Task: estimate the r²SCAN result for the recoil ejection of SiH from the surface of initially clean Si(100)-p(2×2) (asymmetric dimers) with 3.4 H/nm² added (COM kick to SiH along the outward normal, 3 Si-Si bonds to slab, group's Si at depth 1.39 Å from topmost atom, A_cell = 1.18 nm², T = 0 K) (remark: this method missed its lab check on differences between elements' cohesive energies).
Answer: E_removal (neutral SiH to infinite separation, unrelaxed) 6.95 eV

Q: What does HSE06 on r²SCAN geometries give for the recoil ejection of H3O from the surface of α-quartz SiO2(0001) with 9.7 geminal silanols per nm², then modified (added HCl: 4.2 per nm²) (kick along the outward normal to the group H3O as a whole, which has no covalent bonds to the surface and whose O is outermost, 1.44 nm² cell at 0 K) (remark: not checked against measurements; it's an ion on the surface but leaves neutral, so this includes moving an electron)?
A: The E_removal (neutral H3O to infinite separation, unrelaxed) is 6.79 eV.

Q: What does r²SCAN give for the recoil ejection of GeCl from the surface of dimerized Si0.5Ge0.5(100) (2×1) with one Cl adsorbed on every dimer atom (kick 25° from the outward normal at a random open azimuth to the group GeCl as a whole, which has 2 Ge-Ge and 1 Ge-Si bonds to the surface and whose Ge lies 2.05 Å below the highest atom, 1.22 nm² cell at 0 K) (remark: not checked against measurements)?
A: The E_removal (neutral GeCl to infinite separation, unrelaxed) is 5.07 eV.

Task: estimate the RPBE on r²SCAN geometries result for the recoil ejection of N from the surface of TiN(100) surface without adsorbates (kick 50° from the outward normal at a random open azimuth to the N atom, which has 5 N-Ti bonds to the surface and is outermost, 0.71 nm² cell at 0 K) (remark: not checked against measurements).
Answer: energy to remove a neutral N atom to infinity without relaxation 7.87 eV

Task: estimate the PBEsol on r²SCAN geometries result for the recoil ejection of Si(OH) from the surface of β-Si3N4(0001) with 6.0 OH and 6.0 NH per nm² (kick along the outward normal to the group Si(OH) as a whole, which has 3 Si-N bonds to the surface and whose Si lies 1.31 Å below the highest atom, 1.50 nm² cell at 0 K) (remark: not checked against measurements).
Answer: E_removal (neutral Si(OH) to infinite separation, unrelaxed) 13.36 eV